Relaxed structures from a DFT study of these cases:
- C on O's site with added F near the interface of amorphous HfO2 on amorphous InGaZnO4
- C on O's site near the interface of amorphous HfO2 on amorphous InGaZnO4

They can include metastable forms and reference structures, such as a clean host or a free molecule. Learned potentials proposed many of the starting structures, and made any amorphous part.

A periodic cell (CFGa20Hf40In20O159Zn20, net moment 1 μB), relaxed in r2SCAN:
261
Lattice="11 0 0 0 11 0 0 0 26.3517" pbc="T T T"
O 7.856 1.038 0.06
O 6.039 8.387 0.102
In 1.726 9.272 0.259
O 4.407 5.706 0.449
O 5.147 0.103 0.476
Ga 0.819 4.353 0.723
O 3.457 8.254 0.69
O 10.279 5.545 0.828
In 9.493 2.192 0.936
Zn 5.245 2.051 1.042
O 0.261 7.899 1.089
O 7.565 9.801 1.53
Zn 6.99 7.553 1.622
O 7.169 5.475 1.69
O 0.737 10.276 1.825
In 1.845 1.058 1.903
In 4.844 9.596 1.856
In 9.671 9.622 1.857
O 0.712 2.862 1.97
O 1.824 5.393 1.955
Zn 7.279 0.628 2.099
O 3.629 2.179 2.156
In 3.658 6.611 2.248
O 8.84 7.515 2.182
Ga 8.975 5.549 2.256
O 6.642 2.453 2.364
Ga 0.691 6.806 2.504
O 9.29 0.797 2.583
O 9.206 3.687 2.651
O 5.379 7.788 2.783
O 3.187 10.479 2.812
Zn 2.937 3.781 2.901
Zn 6.218 4.253 2.938
O 2.015 7.862 3.14
O 4.495 4.912 3.411
O 5.83 10.903 3.395
O 10.45 5.982 3.612
Ga 1.598 9.649 3.567
Zn 4.219 0.98 3.69
In 0.115 3.899 3.777
Zn 8.15 2.554 3.915
O 10.38 9.343 3.912
O 1.212 0.695 4.032
O 7.718 6.109 4.436
In 9.177 7.686 4.51
In 10.195 0.441 4.578
O 1.997 4.086 4.572
In 5.829 7.353 4.773
Ga 6.867 10.501 4.835
O 3.715 6.898 4.927
O 7.371 8.785 4.938
O 6.745 3.467 4.984
O 8.17 0.848 5.15
O 10.17 2.702 5.154
O 3.747 1.836 5.332
O 2.082 9.518 5.403
In 3.728 4.872 5.487
Ga 7.315 4.988 5.845
In 2.029 0.755 6.016
Zn 5.416 2.328 6.029
Ga 3.052 8.114 6.091
O 6.015 0.254 6.296
O 5.754 5.843 6.351
O 9.998 7.639 6.449
O 0.024 10.868 6.472
O 4.823 8.629 6.618
Zn 0.437 8.936 6.738
Ga 10.642 3.188 6.874
Ga 7.769 1.133 7.046
O 0.16 4.896 7.273
O 8.396 5.093 7.339
O 1.892 7.606 7.413
Ga 4.918 10.291 7.403
O 1.01 2.071 7.525
O 3.366 4.62 7.504
O 6.482 2.412 7.646
Ga 9.871 6.216 7.552
O 3.178 10.862 7.602
O 9.206 2.333 7.735
Zn 5.782 7.256 7.718
Zn 1.809 5.745 7.942
O 8.546 10.692 7.869
In 10.415 0.564 8.402
O 7.285 7.656 8.828
In 7.811 3.703 8.851
O 0.615 9.666 8.861
Zn 2.09 2.54 8.991
O 5.721 10.565 9.009
Ga 4.319 4.786 9.133
Ga 2.39 10.208 9.133
O 4.599 6.745 9.174
O 10.422 6.685 9.297
Zn 5.565 1.672 9.371
O 3.94 2.936 9.541
In 7.77 9.541 9.467
O 6.128 4.747 9.874
O 2.543 5.579 9.902
Ga 0.083 8.312 10.026
O 2.107 0.732 10.084
O 3.575 9.17 10.064
O 7.213 2.289 10.24
O 10.137 1.127 10.43
O 9.224 4.137 10.374
Ga 3.28 7.323 10.444
In 6.36 6.796 10.557
O 1.257 3.085 10.762
Ga 9.71 5.834 10.81
O 9.537 8.893 10.76
Ga 4.998 10.169 10.794
O 1.523 7.796 11.068
In 8.157 0.567 11.193
O 5.089 0.944 11.183
Zn 0.691 0.35 11.357
Ga 1.777 4.738 11.352
O 6.163 8.868 11.402
In 3.325 2.102 11.461
O 8.209 6.502 11.615
In 10.261 2.966 11.747
Zn 6.824 3.431 11.72
O 0.124 5.319 11.943
O 4.525 6.836 11.882
O 3.313 4.13 12.225
O 0.705 9.923 12.601
O 8.025 2.098 12.723
In 8.808 8.479 12.69
O 3.515 10.406 12.738
Ga 1.243 8.236 12.943
C 2.987 0.537 12.957
O 0.084 1.497 12.975
Ga 4.337 5.409 13.016
O 6.118 4.555 13.124
O 8.611 10.559 13.21
Zn 5.753 8.395 13.266
O 10.566 7.552 13.47
Zn 7.786 5.816 13.584
O 2.18 6.746 13.588
F 5.946 10.551 13.72
Zn 10.418 10.724 13.764
O 1.03 3.841 13.95
O 9.337 4.67 13.876
O 7.387 7.646 13.911
O 2.54 0.739 14.146
Hf 0.251 5.7 14.151
Hf 7.165 1.068 14.262
Hf 0.944 2.104 14.721
Zn 3.526 9.907 14.697
O 5.284 1.988 14.821
O 4.323 5.456 14.861
O 4.702 8.297 14.879
O 1.923 8.857 15.121
Hf 5.8 3.983 15.259
O 7.573 2.821 15.37
O 0.11 0.015 15.585
Hf 3.093 7.054 15.586
O 10.161 2.383 15.656
O 7.895 0.062 15.802
O 1.629 5.681 15.846
Hf 9.073 4.14 15.899
O 7.177 5.318 15.902
O 10.133 5.915 15.877
O 2.378 2.318 16.177
O 4.538 10.605 16.191
Hf 4.358 1.525 16.632
Hf 9.444 0.795 16.707
Hf 5.622 8.955 16.778
Hf 0.946 9.524 16.865
O 4.943 3.535 16.993
O 7.336 7.999 17.12
O 10.487 8.106 17.214
O 4.438 7.484 17.299
O 0.029 4.069 17.436
Hf 0.434 6.249 17.417
O 2.015 7.735 17.357
Hf 1.895 3.362 17.859
O 8.588 4.533 17.863
Hf 7.192 5.945 17.908
O 10.354 10.489 17.961
O 5.747 1.261 18.085
O 2.253 10.326 18.156
Hf 8.897 8.732 18.316
O 9.247 1.885 18.367
O 3.408 2.138 18.52
O 2.108 5.22 18.604
O 7.915 10.473 18.615
O 5.167 9.536 18.712
O 0.926 2.13 19.041
O 5.92 5.024 18.991
Hf 3.319 8.387 18.982
Hf 5.288 3.107 19.145
Hf 10.011 3.655 19.247
O 10.615 5.962 19.317
O 8.217 7.061 19.264
Hf 6.217 0.085 19.819
Hf 9.589 0.381 19.81
Hf 2.52 0.723 19.808
O 1.398 7.94 19.785
O 9.794 9.08 20.112
O 6.852 2.437 20.202
O 3.751 6.904 20.269
O 8.654 4.601 20.414
Hf 1.476 5.938 20.415
O 4.563 1.145 20.491
O 3.077 9.824 20.587
O 0.527 0.106 20.653
O 9.699 2.185 20.846
O 4.282 3.802 20.787
O 0.479 4.12 20.792
O 8 0.138 21.039
Hf 9.265 6.447 20.96
Hf 0.587 9.124 21.227
O 2.31 1.954 21.46
O 5.934 9.745 21.498
Hf 7.587 3.494 21.753
Hf 4.466 5.633 21.771
O 0.075 6.996 21.809
Hf 0.424 2.342 21.888
O 7.987 7.715 21.89
O 6.446 5.204 22.084
O 2.38 5.792 22.196
Hf 4.153 2.294 22.354
Hf 4.102 9.293 22.368
Hf 7.879 9.668 22.445
O 2.044 8.656 22.632
O 10.039 9.502 22.656
O 8.843 5.408 22.8
O 4.003 0.212 22.902
O 6.155 2.442 22.903
O 4.942 7.367 22.953
O 8.691 2.818 23.349
O 4.087 4.236 23.265
O 0.553 0.818 23.465
Hf 7.192 6.641 23.497
O 0.395 3.414 23.56
Hf 1.454 6.951 23.567
O 8.457 0.009 24.054
O 7.131 8.674 24.103
O 3.246 2.091 24.335
Hf 9.63 4.382 24.43
Hf 10.359 10.428 24.455
O 6.079 0.301 24.575
Hf 7.257 1.995 24.632
O 10.998 6.014 24.626
O 3.927 9.264 24.553
O 5.814 5.818 24.811
O 2.906 6.352 24.78
O 0.555 8.618 24.918
Hf 4.088 0.257 24.96
Hf 1.165 2.038 25.016
Hf 3.954 4.339 25.248
O 8.434 6.301 25.165
Hf 4.562 7.422 25.36
O 5.528 3.061 25.741
O 8.169 3.61 25.682
Hf 7.226 10.014 25.792
O 10.703 3.301 25.927
Hf 10.068 7.258 25.927
O 9.242 9.227 25.932
O 10.758 0.789 25.952
O 2.208 3.692 26.017
O 2.332 0.367 26.122
Zn 6.792 4.882 26.257

A periodic cell (CFGa20Hf40In20O159Zn20, charge +1), relaxed in r2SCAN:
261
Lattice="11 0 0 0 11 0 0 0 26.3517" pbc="T T T"
O 7.855 1.038 0.07
O 6.04 8.395 0.116
In 1.724 9.284 0.263
O 5.155 0.108 0.486
O 4.41 5.716 0.466
Ga 0.835 4.363 0.724
O 3.453 8.262 0.699
O 10.302 5.571 0.848
In 9.489 2.197 0.926
Zn 5.255 2.053 1.04
O 0.227 7.936 1.104
O 7.583 9.797 1.536
Zn 6.996 7.555 1.625
O 7.175 5.472 1.696
O 0.745 10.294 1.837
In 1.858 1.067 1.908
In 4.844 9.598 1.858
In 9.682 9.622 1.857
O 0.748 2.883 1.988
O 1.832 5.41 1.955
Zn 7.283 0.625 2.096
O 3.642 2.183 2.163
O 8.828 7.511 2.239
Ga 8.981 5.55 2.26
In 3.655 6.623 2.261
O 6.646 2.452 2.377
Ga 0.677 6.81 2.49
O 9.295 0.812 2.587
O 9.213 3.689 2.652
O 5.385 7.789 2.787
O 3.193 10.485 2.825
Zn 2.929 3.784 2.884
Zn 6.218 4.254 2.937
O 1.999 7.868 3.134
O 4.495 4.898 3.429
O 5.837 10.902 3.397
O 10.459 5.976 3.62
Ga 1.597 9.656 3.564
Zn 4.231 0.986 3.692
In 0.117 3.904 3.78
Zn 8.146 2.55 3.907
O 10.378 9.353 3.915
O 1.219 0.713 4.043
O 7.718 6.1 4.471
In 9.176 7.686 4.508
In 10.198 0.448 4.576
O 2 4.098 4.565
In 5.844 7.351 4.772
Ga 6.87 10.498 4.839
O 3.726 6.919 4.886
O 7.372 8.784 4.943
O 6.739 3.46 4.991
O 8.169 0.848 5.148
O 10.169 2.706 5.15
O 3.756 1.855 5.328
O 2.081 9.524 5.397
In 3.711 4.906 5.47
Ga 7.301 4.972 5.87
In 2.038 0.754 6.02
Zn 5.424 2.298 6.04
Ga 3.054 8.117 6.067
O 6.006 0.243 6.295
O 5.731 5.831 6.338
O 9.992 7.625 6.442
O 0.02 10.863 6.464
O 4.823 8.617 6.61
Zn 0.439 8.921 6.733
Ga 10.65 3.164 6.874
Ga 7.766 1.129 7.047
O 0.15 4.879 7.263
O 8.382 5.079 7.362
O 1.893 7.559 7.358
Ga 4.917 10.274 7.41
O 1.031 2.068 7.501
O 3.385 4.61 7.467
Ga 9.865 6.202 7.543
O 6.491 2.415 7.642
O 3.172 10.835 7.59
O 9.21 2.321 7.727
Zn 5.755 7.237 7.718
Zn 1.81 5.713 7.924
O 8.52 10.671 7.851
In 10.403 0.519 8.394
O 7.253 7.648 8.822
O 0.623 9.612 8.811
In 7.856 3.666 8.883
Zn 2.028 2.497 9.041
O 5.708 10.572 9.017
Ga 4.31 4.755 9.124
Ga 2.381 10.18 9.13
O 4.583 6.7 9.166
O 10.405 6.668 9.286
Zn 5.537 1.661 9.367
O 3.921 2.924 9.524
In 7.74 9.534 9.464
O 6.132 4.72 9.888
O 2.515 5.548 9.874
Ga 0.064 8.309 10.015
O 3.583 9.14 10.037
O 2.111 0.701 10.07
O 7.189 2.249 10.231
O 10.126 1.074 10.368
Ga 3.264 7.296 10.431
O 9.19 4.104 10.488
In 6.346 6.785 10.556
O 9.51 8.887 10.734
O 1.254 3.013 10.815
Ga 9.7 5.823 10.798
Ga 4.971 10.168 10.81
O 1.512 7.79 11.044
In 8.217 0.589 11.172
O 5.064 0.947 11.19
Ga 1.744 4.684 11.313
Zn 0.665 0.488 11.364
O 6.157 8.871 11.398
In 3.303 2.104 11.468
O 8.203 6.509 11.606
Zn 6.773 3.452 11.663
O 0.133 5.344 11.942
O 4.51 6.826 11.861
In 10.056 3.166 12.188
O 3.283 4.136 12.237
O 0.693 9.952 12.553
O 8.052 2.143 12.714
In 8.802 8.48 12.673
O 3.496 10.386 12.724
C 2.954 0.514 12.939
Ga 1.236 8.268 12.904
O 0.019 1.504 13.007
Ga 4.323 5.411 13.01
O 6.108 4.555 13.107
O 8.591 10.572 13.185
Zn 5.769 8.411 13.271
O 10.568 7.573 13.461
Zn 7.774 5.809 13.565
O 2.175 6.789 13.592
F 5.931 10.568 13.704
O 9.341 4.618 13.806
Zn 10.409 10.702 13.75
O 7.397 7.641 13.908
O 0.931 3.813 13.961
O 2.518 0.718 14.134
Hf 0.305 5.737 14.143
Hf 7.163 1.076 14.244
Zn 3.546 9.921 14.695
O 5.289 1.999 14.811
Hf 0.93 2.061 14.753
O 4.329 5.473 14.855
O 4.718 8.309 14.881
O 1.945 8.88 15.145
Hf 5.807 3.994 15.247
O 7.581 2.832 15.348
O 0.093 0.007 15.584
Hf 3.108 7.081 15.592
O 10.14 2.358 15.673
O 7.864 0.065 15.785
O 1.643 5.691 15.829
O 10.136 5.901 15.827
Hf 9.088 4.132 15.912
O 7.203 5.319 15.883
O 2.387 2.321 16.168
O 4.553 10.619 16.191
Hf 4.376 1.537 16.631
Hf 9.415 0.77 16.72
Hf 5.638 8.975 16.783
Hf 0.952 9.519 16.87
O 4.96 3.546 16.986
O 7.344 8 17.122
O 10.485 8.092 17.203
O 4.441 7.507 17.298
O 0.03 4.068 17.416
Hf 0.434 6.24 17.402
O 2.012 7.724 17.365
Hf 1.902 3.361 17.857
O 8.596 4.53 17.857
Hf 7.199 5.95 17.898
O 10.363 10.481 17.965
O 5.763 1.272 18.084
O 2.262 10.321 18.16
Hf 8.908 8.728 18.32
O 9.255 1.884 18.369
O 3.418 2.142 18.515
O 2.105 5.219 18.592
O 7.931 10.482 18.593
O 5.179 9.546 18.716
O 0.932 2.136 19.04
O 5.929 5.032 18.986
Hf 3.324 8.393 18.984
Hf 5.299 3.116 19.144
Hf 10.024 3.653 19.249
O 10.625 5.963 19.308
O 8.224 7.054 19.262
Hf 6.226 0.092 19.816
Hf 9.602 0.381 19.812
Hf 2.534 0.723 19.809
O 1.405 7.949 19.79
O 9.798 9.076 20.118
O 6.859 2.445 20.205
O 3.746 6.896 20.264
O 8.668 4.601 20.415
Hf 1.486 5.945 20.408
O 4.573 1.146 20.491
O 3.092 9.826 20.591
O 0.539 0.107 20.654
O 9.713 2.184 20.845
O 4.293 3.804 20.788
O 0.489 4.123 20.793
O 8.009 0.134 21.03
Hf 9.272 6.45 20.96
Hf 0.593 9.126 21.233
O 2.32 1.955 21.459
O 5.943 9.751 21.503
Hf 7.591 3.502 21.754
Hf 4.471 5.636 21.771
O 0.083 6.996 21.808
Hf 0.436 2.346 21.889
O 7.992 7.717 21.893
O 6.452 5.209 22.088
O 2.386 5.789 22.194
Hf 4.162 2.297 22.356
Hf 4.111 9.298 22.372
Hf 7.882 9.67 22.444
O 2.053 8.657 22.634
O 10.043 9.506 22.663
O 8.848 5.413 22.805
O 4.011 0.216 22.907
O 6.164 2.443 22.909
O 4.95 7.369 22.955
O 8.7 2.822 23.346
O 4.096 4.238 23.269
O 0.564 0.822 23.472
Hf 7.194 6.645 23.499
O 0.402 3.416 23.567
Hf 1.467 6.949 23.562
O 8.46 0.022 24.055
O 7.136 8.678 24.108
O 3.254 2.095 24.342
Hf 9.642 4.379 24.422
Hf 10.363 10.437 24.454
O 6.083 0.303 24.583
Hf 7.269 1.99 24.628
O 0.009 6.014 24.624
O 3.932 9.267 24.562
O 5.819 5.823 24.823
O 2.915 6.352 24.786
O 0.565 8.623 24.923
Hf 4.094 0.259 24.964
Hf 1.175 2.045 25.021
O 8.44 6.304 25.176
Hf 3.966 4.345 25.252
Hf 4.564 7.426 25.37
O 8.189 3.602 25.687
O 5.542 3.071 25.751
Hf 7.232 10.014 25.796
O 10.716 3.314 25.942
Hf 10.078 7.264 25.912
O 9.246 9.23 25.929
O 10.761 0.8 25.959
O 2.224 3.694 26.027
O 2.338 0.373 26.134
Zn 6.81 4.879 26.256

A periodic cell (CFGa20Hf40In20O159Zn20, charge +3), relaxed in r2SCAN:
261
Lattice="11 0 0 0 11 0 0 0 26.3517" pbc="T T T"
O 7.88 1.043 0.058
O 6.055 8.418 0.128
In 1.787 9.355 0.257
O 5.24 0.109 0.433
O 4.461 5.676 0.426
O 3.439 8.225 0.732
Ga 0.879 4.454 0.753
O 10.339 5.61 0.796
In 9.455 2.214 0.891
Zn 5.261 2.044 1.04
O 0.283 7.958 1.235
Zn 7 7.558 1.633
O 7.637 9.756 1.558
In 1.873 1.114 1.83
O 7.179 5.456 1.766
In 4.874 9.573 1.774
In 9.719 9.581 1.896
O 0.78 10.317 1.877
O 1.863 5.549 1.99
Zn 7.31 0.591 2.053
O 0.946 3.03 2.114
Ga 9.031 5.528 2.146
O 3.658 2.197 2.168
In 3.781 6.498 2.201
O 6.735 2.419 2.339
O 8.779 7.433 2.374
O 9.325 0.82 2.596
O 9.257 3.698 2.636
O 3.24 10.549 2.649
Ga 0.752 6.902 2.677
Zn 2.788 3.803 2.829
O 5.353 7.772 2.827
Zn 6.262 4.166 2.947
O 4.484 4.664 3.347
O 5.813 10.909 3.311
O 2.089 7.877 3.5
Ga 1.771 9.794 3.553
Zn 4.225 1.012 3.663
O 10.467 5.971 3.669
Zn 8.207 2.435 3.898
In 0.039 3.886 3.868
O 10.356 9.22 3.959
O 1.29 0.68 4.101
In 10.243 0.294 4.551
In 9.096 7.541 4.566
O 1.89 4.304 4.693
Ga 6.845 10.4 4.697
In 5.836 7.316 4.819
O 7.362 8.71 4.873
O 10.105 2.464 5.043
O 6.766 3.255 5.041
O 7.465 6.006 4.979
O 3.956 6.45 5.023
O 8.184 0.628 5.165
O 2.635 9.69 5.248
O 3.796 1.981 5.351
In 3.875 4.304 5.434
Ga 2.906 7.889 5.455
In 2.127 0.587 6.122
Zn 5.574 1.989 6.057
O 5.886 0.003 6.158
Ga 7.11 4.662 6.187
O 0.109 10.591 6.418
Zn 1.574 5.372 6.54
O 4.723 8.316 6.532
O 1.617 7.262 6.568
O 9.721 7.422 6.583
Zn 0.275 8.66 6.635
Ga 10.537 2.798 6.801
O 10.847 4.589 6.806
Ga 7.808 0.735 7.039
O 5.408 4.868 6.956
Ga 4.862 9.975 7.31
O 0.978 1.834 7.513
O 2.91 4.231 7.45
Ga 9.682 5.857 7.492
O 8.261 4.686 7.619
O 9.229 1.918 7.736
O 6.581 1.984 7.732
Zn 5.14 6.896 7.734
O 8.611 10.284 7.79
O 3.223 10.695 7.789
In 10.494 0.115 8.406
O 6.848 7.211 8.627
O 0.768 9.195 8.62
Zn 2.064 2.931 8.675
Ga 4.545 4.25 8.654
O 5.879 10.193 8.789
In 7.942 3.083 9.065
O 4.159 6.046 9.148
In 7.649 9.042 9.098
O 4.003 2.54 9.244
O 10.444 6.155 9.185
Zn 5.543 1.105 9.3
Ga 2.455 9.826 9.259
Ga 0.01 7.882 9.669
O 6.17 4.208 9.789
O 3.759 8.74 10.05
O 9.428 8.549 10.232
O 1.789 0.117 10.34
O 9.778 0.66 10.252
In 6.503 6.159 10.349
O 7.045 1.738 10.467
O 1.422 2.83 10.569
Ga 3.346 6.917 10.563
O 9.141 3.656 10.692
Ga 9.8 5.364 10.748
O 1.495 7.545 10.776
O 4.805 0.412 11.022
In 3.173 1.556 11.021
O 6.961 9.386 11.134
Zn 0.335 1.064 11.22
Ga 5.058 9.626 11.187
O 8.277 6.184 11.45
In 8.075 0.294 11.531
O 3.085 5.191 11.561
O 5.025 6.894 11.664
Zn 6.588 3.042 11.777
Ga 1.765 3.973 12.042
O 0.118 5.004 11.969
In 8.717 8.21 12.264
Ga 1.17 8.124 12.51
In 9.781 3.176 12.728
Ga 4.481 5.435 12.707
O 9.312 10.137 12.688
O 2.986 2.546 12.814
O 4.45 9.274 12.91
O 8.025 2.027 13.024
O 5.979 4.383 12.965
O 0.073 1.589 13.113
O 10.552 7.441 13.054
O 1.928 10.867 13.242
F 6.556 0.054 13.404
Zn 7.588 5.633 13.54
O 2.057 6.882 13.572
C 1.808 9.68 13.56
O 7.419 7.519 13.7
Zn 5.716 8.124 13.73
O 1.185 3.919 13.878
O 9.351 4.777 13.952
Hf 0.312 5.755 14.117
Zn 10.207 10.888 14.073
Hf 1.866 1.869 14.419
Zn 4.496 10.422 14.444
O 4.375 5.951 14.509
O 2.043 9.247 14.795
Hf 7.384 1.256 14.856
O 3.334 0.69 15.319
Hf 3.026 7.359 15.296
O 5.888 2.533 15.384
O 0.498 0.163 15.461
O 7.088 5.228 15.505
O 4.742 8.575 15.498
O 8.868 0.176 15.566
Hf 5.255 4.416 15.562
O 8.791 2.691 15.687
O 10.237 6.206 15.816
O 5.913 0.015 15.908
O 3.438 3.278 15.931
O 1.749 5.826 15.858
O 0.833 2.488 16.068
Hf 8.929 4.666 16.127
Hf 10.137 1.442 16.631
Hf 4.585 1.573 16.668
Hf 1.034 9.807 16.878
O 7.487 7.927 17.02
O 2.277 8.053 17.122
Hf 5.99 9.267 17.115
O 10.659 8.323 17.231
O 10.818 4.36 17.439
Hf 0.552 6.481 17.42
Hf 1.88 3.533 17.477
O 5.356 4.61 17.503
O 10.413 10.777 17.86
O 8.216 4.872 17.951
O 5.053 7.662 18.046
O 5.953 1.706 18.154
O 2.248 10.585 18.18
O 3.475 2.39 18.303
Hf 6.685 6.268 18.27
Hf 8.933 8.783 18.274
O 9.307 2.065 18.367
O 7.523 10.229 18.392
O 2.041 5.324 18.547
O 4.894 10.21 18.594
O 1.018 2.315 18.84
Hf 3.464 8.683 19.069
Hf 5.259 3.41 19.294
Hf 9.936 3.865 19.273
O 10.554 6.174 19.286
O 8.092 7.299 19.385
Hf 9.77 0.551 19.734
Hf 2.538 1.02 19.742
O 1.582 7.959 19.696
Hf 6.272 0.415 19.809
O 5.792 5.476 19.848
O 9.957 9.265 19.973
O 6.821 2.658 20.321
O 4.541 1.421 20.433
Hf 1.378 5.937 20.397
O 8.631 4.785 20.471
O 2.92 10.08 20.61
O 0.571 0.329 20.651
O 4.191 7.76 20.7
O 8.113 0.205 20.818
O 9.724 2.325 20.83
O 4.103 3.96 20.832
O 0.398 4.228 20.798
Hf 9.259 6.627 20.992
Hf 0.753 9.272 21.134
O 2.279 2.14 21.468
O 5.995 10.019 21.491
Hf 4.667 5.848 21.655
O 0.137 7.129 21.755
Hf 7.628 3.676 21.865
Hf 0.399 2.421 21.954
O 2.537 6.044 22.011
O 8.026 7.879 21.951
O 6.521 5.307 22.325
Hf 4.163 9.319 22.285
Hf 4.144 2.449 22.367
Hf 7.911 9.845 22.399
O 2.08 8.781 22.636
O 10.14 9.66 22.584
O 4.009 0.314 22.864
O 6.185 2.54 22.944
O 8.937 5.546 22.859
O 5.077 7.473 23.117
O 4.159 4.392 23.235
O 8.754 2.94 23.4
O 0.591 0.93 23.484
Hf 1.541 7.041 23.495
O 0.434 3.524 23.617
Hf 7.282 6.782 23.611
O 8.534 0.15 24.009
O 7.25 8.829 24.12
O 3.299 2.232 24.355
Hf 10.409 10.505 24.419
O 6.142 0.351 24.534
Hf 9.692 4.495 24.497
Hf 7.294 2.055 24.629
O 0.101 6.106 24.608
O 3.963 9.329 24.555
O 2.948 6.389 24.744
Hf 4.149 0.312 24.884
O 5.936 5.909 24.903
O 0.64 8.691 24.94
Hf 1.209 2.128 25.045
Hf 3.987 4.354 25.194
O 8.554 6.423 25.241
Hf 4.591 7.452 25.315
O 5.581 3.092 25.763
O 8.231 3.657 25.756
Hf 7.262 10.059 25.792
Hf 10.206 7.353 25.918
O 9.322 9.297 25.946
O 10.819 0.853 25.978
O 10.764 3.352 26.017
O 2.389 0.436 26.102
O 2.249 3.764 26.062
Zn 6.743 4.839 26.328
